First-principles data

HSE gives TlAgTe in Pnma a computed band gap of 1.11 eV. r²SCAN+rVV10 predicts that Be(SeCN)2 in Fdd2 has a density of 2.27 g/cm³, an energy above competing phases of 366 meV/atom and a cohesive energy of 4.90 eV/atom.